Simulation summary

With r2SCAN, we obtain for a film, in (001) orientation, of MoNi2 (thickness ~11 Å, Si replacing the outermost Ni atoms) a density of states within about 0.2 eV of the Fermi level of 0.615 states/eV per atom.
Calculations on Y3Zr3TaN8 (#166) with r²SCAN+rVV10+SOC yield a density of states within about 0.4 eV of the Fermi level of 0.175 states/eV per atom.
Calculations on the (1 1 0) facet of MoRu2Si (#123) (slab thickness = 4.0 Å) with r²SCAN+SOC yield a density of states within about 0.2 eV of the Fermi level of 1.058 states/eV per atom.
Calculations on Sn on the Pd site (Sn_Pd) in HfPd2Te6 (#164) (1-in-8 replacement) with r²SCAN+D3(BJ) yield a density of states within about 0.4 eV of the Fermi level of 0.404 states/eV per atom.
Calculations on Co on the Zn site (Co_Zn) in TaNiCuZn (#216) (1-in-8 replacement) with r2SCAN yield a lattice constant a of 5.938 Å, a mean distance from the doped site to its 8 nearest neighbours of 2.601 Å and a change in volume per atom of -0.371 %.
Calculations on the (1 1 0) facet of CaLaNiCu (#38) (slab thickness = 8.5 Å) with optPBE-vdW (remark: doubtful: it includes the strain energy of another functional's geometry) yield a surface energy of 0.86 J/m2.
With PBEsol, we obtain for ZnCdO4 (P21/c) a hole mass (harmonic mean over directions) of 1.135 m_e, a shear modulus (Hill average) of 49.33 GPa, a Young's modulus (Hill average) of 132.2 GPa, a highest zone-centre vibration of the computed cell of 853.6 cm⁻¹, an energy of mixing from ZnO2 and CdO2 in the Pa-3 structure of 26.35 meV/atom and a Poisson's ratio (Hill average) of 0.340.
With HSE06+D3(BJ), we obtain for HfZrSe3Te (#164) a density of states within about 0.4 eV of the Fermi level of 0.144 states/eV per atom.
With HSE06, we obtain for LaRu2AlO6 (#31) a calculated band gap of 0.00 eV.
With MS0, we obtain for Hg on the Ga site (Hg_Ga) (next to 1 Ga and 3 Ir) in Sc3IrGa3 (#12) (1-in-18 replacement) (remark: doubtful: it includes the strain energy of another functional's geometry) a substitution energy of 1.08 eV.
With PBEsol, we obtain for the (100) surface of LaAgGa2Al (I-4m2) (8.5 Å film) a calculated band gap of 0.00 eV.
With HSE06, we obtain for Zr on the Hf site (Zr_Hf) (14-fold site) in Hf4O (#15) (1-in-24 replacement) a substitution energy of -0.09 eV.
With PBEsol, we obtain for the neutral S vacancy (V_S) (next to 1 Ag, 2 In and 1 Mg) in Mg2AgInS4 (#8) (32-atom simulation cell) a calculated widest gap near the Fermi level of 0.284 eV and a calculated gap between filled and empty levels of 0.284 eV.
With HSE06, we obtain for Te on the Se site (Te_Se) in LiInSe2 (#141) (1-in-16 replacement) (remark: doubtful: it includes the strain energy of another functional's geometry) a substitution energy of 0.75 eV.
Calculations on the (11-20) facet of Y3N2 (#166) (slab thickness = 6.9 Å) with r2SCAN yield a surface energy of 1.39 J/m2.
Calculations on Ag substituting for Pd in PdSe2O5 (C2/c) (1 in 4) with vdW-DF-C09 yield a net spin moment of the cell of 1 μB and a largest spin moment on one atom of 0.376 μB.
With HSE06, we obtain for Ni3Si4 (#12) (remark: doubtful: it includes the strain energy of another functional's geometry) a formation energy of -0.40 eV/atom.
Calculations on a neutral Zn-on-Ir antisite (Zn_Ir) in YIrZn4 (#216) (24-atom simulation cell) with HSE06 yield a calculated gap between filled and empty levels of 0.000 eV.
With r2SCAN, we obtain for Ag4Zn2Al (Cmmm) a lattice constant a of 6.908 Å, a lattice constant b of 8.268 Å and a lattice constant c of 4.157 Å.
Calculations on Ti2Co3Al (#123) with MVS yield a density of states within about 0.4 eV of the Fermi level of 0.490 states/eV per atom, a spin polarisation near the Fermi level of 61.22 % and a largest spin moment on one atom of 1.344 μB.
Calculations on the neutral Rb vacancy (V_Rb) (12-fold site) in Rb3CrH6 (#225) (relative to the pure elements, supercell of 40 atoms) with HSE06 (remark: doubtful: it includes the strain energy of another functional's geometry) yield a formation energy of 3.56 eV.
With r2SCAN, we obtain for the (1 0 0) facet of Pt2CuAl (#139) (slab thickness = 4.0 Å) a surface energy of 1.97 J/m2.
With r2SCAN, we obtain for a neutral Sb vacancy in CaScSb (P4/nmm) (24-atom cell) a mean outward shift of the defect site's first shell of neighbours of 0.003 Å and a largest shift of a host atom of 0.033 Å.
With MACE-MPA-0 (machine-learned potential), we obtain for LiSr4Ta3O12 (#229) a bulk modulus of 127 GPa.